First-principles data

Q: What does DFT-r2SCAN give for a free-standing 0.44 nm thick (101) film of Al3Ti in I4/mmm (D022 structure, 5 atomic layers, both faces Al-terminated and cut 0.87 Å above the next Al layer, 300 K, current along [1-1-1]) (remark: not checked against measurements; magnetic here, unlike the bulk, perhaps spuriously; functionals differ widely on its moments)?
A: The ballistic conductance per width is 2.57 G₀/nm, the ballistic conductance per cross-sectional area is 0.457 ×10¹⁵ S/m², the ratio to the bulk's ballistic conductance per area is 0.886, the ratio to the bulk's conductivity (at the same constant relaxation time) is 0.927 and the share of the ballistic conductance in the majority spin channel is 60 %.

Q: What does RPBE on rescaled r2SCAN geometries give for a freestanding 0.59 nm (001) film of TaAs in #109 (asymmetric slab of 4 atomic layers, Ta-terminated top surface, 300 K, transport along the higher-conductivity in-plane <100> direction) (remark: not checked against measurements)?
A: The ballistic conductance per width is 4.70 G₀/nm, the ballistic conductance per cross-sectional area is 0.615 ×10¹⁵ S/m², the ratio to the bulk's ballistic conductance per area is 15.2, the ratio to the bulk's conductivity (at the same constant relaxation time) is 10.8 and the share of the ballistic conductance in the majority spin channel is 61 %.

Task: estimate the DFT-r2SCAN result for a free-standing 1.91 nm thick (110) film of IrAl in Pm-3m (9 atomic layers, 300 K, current along [1-10]) (remark: not checked against measurements).
Answer: ballistic conductance per width (Fermi level shifted by -0.2 eV) 6.94 G₀/nm, ballistic conductance per width (Fermi level shifted by -0.1 eV) 6.79 G₀/nm, ballistic conductance per width (Fermi level shifted by +0.1 eV) 6.81 G₀/nm and ballistic conductance per width (Fermi level shifted by +0.2 eV) 7.09 G₀/nm

Task: estimate the PBEsol on rescaled r2SCAN geometries result for a freestanding 2.22 nm (111) film of Ir in #225 (10-layer slab at 300 K, current in the [12̄1] direction) (remark: not checked against measurements).
Answer: ballistic conductance per width 50.1 G₀/nm, ballistic conductance per cross-sectional area 1.75 ×10¹⁵ S/m², ratio to the bulk's ballistic conductance per area 0.866 and ratio to the bulk's conductivity (at the same constant relaxation time) 0.728

Q: What does RPBE on rescaled r2SCAN geometries give for a free-standing 4.98 nm thick (111) film of Ag in Fm-3m (21 atomic layers, 300 K, current along [10-1]) (remark: not checked against measurements)?
A: The ballistic conductance per width (Fermi level shifted by -0.2 eV) is 55.0 G₀/nm, the ballistic conductance per width (Fermi level shifted by -0.1 eV) is 55.6 G₀/nm, the ballistic conductance per width (Fermi level shifted by +0.1 eV) is 56.4 G₀/nm and the ballistic conductance per width (Fermi level shifted by +0.2 eV) is 56.9 G₀/nm.

Q: What does r2SCAN on rescaled PBEsol geometries give for a freestanding 0.9 nm (111) film of Pt in #225 (4-layer slab at 300 K, current in the [12̄1] direction) (remark: not checked against measurements)?
A: The ballistic conductance per width (Fermi level shifted by -0.2 eV) is 20.2 G₀/nm, the ballistic conductance per width (Fermi level shifted by -0.1 eV) is 20.1 G₀/nm, the ballistic conductance per width (Fermi level shifted by +0.1 eV) is 17.0 G₀/nm and the ballistic conductance per width (Fermi level shifted by +0.2 eV) is 16.0 G₀/nm.

Task: estimate the PBEsol + non-self-consistent spin-orbit coupling on rescaled r2SCAN geometries result for a freestanding 0.66 nm (100) film of TaP in #109 (4-layer slab at 300 K, current in the [010] direction) (remark: not checked against measurements).
Answer: ballistic conductance per width (Fermi level shifted by -0.2 eV) 3.43 G₀/nm, ballistic conductance per width (Fermi level shifted by -0.1 eV) 3.04 G₀/nm, ballistic conductance per width (Fermi level shifted by +0.1 eV) 2.80 G₀/nm and ballistic conductance per width (Fermi level shifted by +0.2 eV) 3.14 G₀/nm

Q: What does DFT-r2SCAN give for a freestanding 1.75 nm (112̄0) film of WC in #187 (12-layer slab at 300 K, current in the [0001] direction) (remark: not checked against measurements; magnetic here, unlike the bulk, perhaps spuriously; functionals differ widely on its moments)?
A: The ballistic conductance per width (Fermi level shifted by -0.2 eV) is 7.81 G₀/nm, the ballistic conductance per width (Fermi level shifted by -0.1 eV) is 7.71 G₀/nm, the ballistic conductance per width (Fermi level shifted by +0.1 eV) is 8.65 G₀/nm and the ballistic conductance per width (Fermi level shifted by +0.2 eV) is 8.79 G₀/nm.

Q: What does DFT-r2SCAN give for a freestanding 1.23 nm (111) film of CoSi₂ in #225 (12 atomic planes, both sides ending in Si 0.77 Å above the adjacent Co plane as cut, ordered F overlayer adsorbed on the upper side at 8.2 atoms nm⁻², current in the [12̄1] direction at 300 K) (remark: not checked against measurements)?
A: The ballistic conductance per width is 11.0 G₀/nm, the ballistic conductance per cross-sectional area is 0.694 ×10¹⁵ S/m², the ratio to the bulk's ballistic conductance per area is 0.854, the ratio to the bulk's conductivity (at the same constant relaxation time) is 0.695 and the ratio to the clean film's ballistic conductance (along the same crystal direction) is 0.815.

Task: estimate the DFT-r2SCAN result for a free-standing 0.62 nm thick (010) film of TiSi2 in Fddd (with a the shortest axis and c the longest, 9 atomic layers, both faces Si-terminated and cut 0.72 Å above the next Ti layer, with 4.9 Cl atoms/nm² adsorbed in an ordered layer on the top face, 300 K, current along [10-1]) (remark: not checked against measurements).
Answer: ballistic conductance per width 2.35 G₀/nm, ballistic conductance per cross-sectional area 0.295 ×10¹⁵ S/m², ratio to the bulk's ballistic conductance per area 0.506, ratio to the bulk's conductivity (at the same constant relaxation time) 0.247 and ratio to the clean film's ballistic conductance (along the same crystal direction) 0.634

Task: estimate the RPBE on rescaled r2SCAN geometries result for a free-standing 1.9 nm thick (110) film of RuAl in Pm-3m (9 atomic layers, with 7.9 H atoms/nm² adsorbed in an ordered layer on the top face, 300 K, current along [1-10]) (remark: not checked against measurements; a slightly lower magnetic state may exist).
Answer: ballistic conductance per width 20.6 G₀/nm, ballistic conductance per cross-sectional area 0.830 ×10¹⁵ S/m², ratio to the bulk's ballistic conductance per area 0.625 and ratio to the bulk's conductivity (at the same constant relaxation time) 0.514

Q: What does RPBE on rescaled r2SCAN geometries give for a freestanding 0.74 nm (111) film of NiAl in #221 (9 atomic layers, Al-terminated on both sides, ordered Cl adlayer of 7.1 atoms/nm² on the top surface, T = 300 K, transport along [101̄]) (remark: not checked against measurements)?
A: The ballistic conductance per width (Fermi level shifted by -0.2 eV) is 7.12 G₀/nm, the ballistic conductance per width (Fermi level shifted by -0.1 eV) is 7.94 G₀/nm, the ballistic conductance per width (Fermi level shifted by +0.1 eV) is 10.1 G₀/nm and the ballistic conductance per width (Fermi level shifted by +0.2 eV) is 10.2 G₀/nm.

Task: estimate the PBEsol on rescaled r2SCAN geometries result for a free-standing 1.2 nm thick (100) film of Al in Fm-3m (6 atomic layers, 300 K, current along [011]) (remark: not checked against measurements).
Answer: ballistic conductance per width 22.3 G₀/nm, ballistic conductance per cross-sectional area 1.43 ×10¹⁵ S/m², ratio to the bulk's ballistic conductance per area 0.983 and ratio to the bulk's conductivity (at the same constant relaxation time) 0.911

Q: What does DFT-r2SCAN give for a freestanding 0.68 nm (110) film of WSi₂ in #139 (slab of 3 atomic layers, ordered Cl adlayer (5.6 atoms/nm²) on the top surface, 300 K, transport along [11̄1̄]) (remark: not checked against measurements; magnetic here, unlike the bulk, perhaps spuriously)?
A: The ballistic conductance per width (Fermi level shifted by -0.2 eV) is 4.45 G₀/nm, the ballistic conductance per width (Fermi level shifted by -0.1 eV) is 4.05 G₀/nm, the ballistic conductance per width (Fermi level shifted by +0.1 eV) is 4.52 G₀/nm and the ballistic conductance per width (Fermi level shifted by +0.2 eV) is 3.89 G₀/nm.

Q: What does PBEsol on rescaled r2SCAN geometries give for a freestanding 1.82 nm (100) film of Ta in #229 (11-layer slab at 300 K, current in the [011] direction) (remark: not checked against measurements)?
A: The ballistic conductance per width (Fermi level shifted by -0.2 eV) is 32.1 G₀/nm, the ballistic conductance per width (Fermi level shifted by -0.1 eV) is 31.9 G₀/nm, the ballistic conductance per width (Fermi level shifted by +0.1 eV) is 23.4 G₀/nm and the ballistic conductance per width (Fermi level shifted by +0.2 eV) is 22.1 G₀/nm.

Task: estimate the DFT-r2SCAN result for a freestanding 0.63 nm (110) film of RhAl in #221 (slab of 3 atomic layers, ordered O adlayer (8 atoms/nm²) on the top surface, 300 K, transport along [001]) (remark: not checked against measurements).
Answer: ballistic conductance per width (Fermi level shifted by -0.2 eV) 5.73 G₀/nm, ballistic conductance per width (Fermi level shifted by -0.1 eV) 5.58 G₀/nm, ballistic conductance per width (Fermi level shifted by +0.1 eV) 5.52 G₀/nm and ballistic conductance per width (Fermi level shifted by +0.2 eV) 5.97 G₀/nm

Task: estimate the DFT-r2SCAN result for a free-standing 1.08 nm thick (111) film of RhSi in P213 (16 atomic layers, unlike faces with the top one Rh-terminated and cut 0.81 Å above the next Si layer, 300 K, current along [1-21]) (remark: not checked against measurements).
Answer: ballistic conductance per width (Fermi level shifted by -0.2 eV) 2.72 G₀/nm, ballistic conductance per width (Fermi level shifted by -0.1 eV) 3.18 G₀/nm, ballistic conductance per width (Fermi level shifted by +0.1 eV) 1.89 G₀/nm and ballistic conductance per width (Fermi level shifted by +0.2 eV) 0.803 G₀/nm

Task: estimate the PBEsol + non-self-consistent spin-orbit coupling on rescaled r2SCAN geometries result for a freestanding 1.22 nm (112̄0) film of Ru in #194 (9-layer slab at 300 K, current in the [0001] direction) (remark: not checked against measurements; functionals differ widely on its moments).
Answer: ballistic conductance per width 16.0 G₀/nm, ballistic conductance per cross-sectional area 1.02 ×10¹⁵ S/m², ratio to the bulk's ballistic conductance per area 0.617 and ratio to the bulk's conductivity (at the same constant relaxation time) 0.294

Q: What does RPBE on rescaled r2SCAN geometries give for a freestanding 0.91 nm (010) film of TiSi in #62 (5-layer slab at 300 K, current in the [001] direction) (remark: not checked against measurements; very sensitive to the Fermi level)?
A: The ballistic conductance per width (Fermi level shifted by -0.2 eV) is 3.38 G₀/nm, the ballistic conductance per width (Fermi level shifted by -0.1 eV) is 2.95 G₀/nm, the ballistic conductance per width (Fermi level shifted by +0.1 eV) is 4.41 G₀/nm and the ballistic conductance per width (Fermi level shifted by +0.2 eV) is 5.73 G₀/nm.

Q: What does RPBE on rescaled r2SCAN geometries give for a free-standing 1.24 nm thick (111) film of Cu in Fm-3m (6 atomic layers, with 9 O atoms/nm² adsorbed in an ordered layer on the top face, 300 K, current along [1-21]) (remark: not checked against measurements; functionals differ widely on its moments)?
A: The ballistic conductance per width (Fermi level shifted by -0.2 eV) is 12.6 G₀/nm, the ballistic conductance per width (Fermi level shifted by -0.1 eV) is 13.6 G₀/nm, the ballistic conductance per width (Fermi level shifted by +0.1 eV) is 13.9 G₀/nm and the ballistic conductance per width (Fermi level shifted by +0.2 eV) is 15.5 G₀/nm.

Q: What does PBEsol on rescaled r2SCAN geometries give for a free-standing 1.18 nm thick (111) film of Al3Sc in Pm-3m (5 atomic layers, with 3.5 Cl atoms/nm² adsorbed in an ordered layer on the top face, 300 K, current along [10-1]) (remark: not checked against measurements)?
A: The ballistic conductance per width is 4.46 G₀/nm, the ballistic conductance per cross-sectional area is 0.294 ×10¹⁵ S/m², the ratio to the bulk's ballistic conductance per area is 0.509, the ratio to the bulk's conductivity (at the same constant relaxation time) is 0.217 and the ratio to the clean film's ballistic conductance (along the same crystal direction) is 0.841.

Task: estimate the DFT-r2SCAN result for a freestanding 0.62 nm (111) film of NiSi₂ in #225 (6 atomic planes, both sides ending in Si 0.78 Å above the adjacent Ni plane as cut, ordered N overlayer adsorbed on the upper side at 8 atoms nm⁻², current in the [12̄1] direction at 300 K) (remark: not checked against measurements; the adsorbed layer is unstable against desorbing as molecules).
Answer: ballistic conductance per width (Fermi level shifted by -0.2 eV) 4.86 G₀/nm, ballistic conductance per width (Fermi level shifted by -0.1 eV) 4.53 G₀/nm, ballistic conductance per width (Fermi level shifted by +0.1 eV) 4.16 G₀/nm and ballistic conductance per width (Fermi level shifted by +0.2 eV) 3.97 G₀/nm

Q: What does RPBE on rescaled r2SCAN geometries give for a freestanding 0.84 nm (001) film of NiSi in #62 (12 atomic planes, both sides ending in Si 0.59 Å above the adjacent Ni plane as cut, ordered Cl overlayer adsorbed on the upper side at 5.9 atoms nm⁻², current in the [010] direction at 300 K) (remark: not checked against measurements)?
A: The ballistic conductance per width (Fermi level shifted by -0.2 eV) is 5.98 G₀/nm, the ballistic conductance per width (Fermi level shifted by -0.1 eV) is 6.16 G₀/nm, the ballistic conductance per width (Fermi level shifted by +0.1 eV) is 6.60 G₀/nm and the ballistic conductance per width (Fermi level shifted by +0.2 eV) is 6.55 G₀/nm.

Task: estimate the DFT-r2SCAN result for a freestanding 2.23 nm (110) film of Mo in #229 (10-layer slab at 300 K, current in the [001] direction) (remark: not checked against measurements).
Answer: ballistic conductance per width 36.4 G₀/nm, ballistic conductance per cross-sectional area 1.26 ×10¹⁵ S/m², ratio to the bulk's ballistic conductance per area 1.03 and ratio to the bulk's conductivity (at the same constant relaxation time) 0.911